Computed values

| crystal | case | method | remark | result |
|---|---|---|---|---|
| amorphous SiO2 with 4.1 OH per nm² | reaction O-H* + MoOCl4 → O-MoOCl3* + HCl at a full inhibitor layer of bis(dimethylamino)dimethylsilane (bound by SiMe2(NMe2)2 + H* → SiC4H12N* + C2H7N; 2.1 per nm²), 1.45 nm² cell | optB88-vdW//r²SCAN+rVV10 | not checked against measurements; one patch of a glass that a learned potential made; the adsorbed precursor is ionized, so this holds only at about one per cell; the slab has a lower form | activation energy E_a referenced to the adsorbed state 1.38 eV |
| H-covered Si(111) with one adatom bound to each topmost Si | etch step (*Si)SiHCl2 + HF(g) + H2O(g) → *SiH + H2O(g) + SiHCl2F(g) (HF breaking the last Si-Si back bond, with H2O as the proton's relay), 1.15 nm² cell | rev-vdW-DF2//r²SCAN+rVV10 | r2SCAN+rVV10 missed its lab check on barriers; a lower path may exist | forward barrier from the adsorbed state 1.91 eV; transition-state energy relative to the separated reactants 1.14 eV; ΔE‡_rev (adsorbed products → TS) 2.52 eV |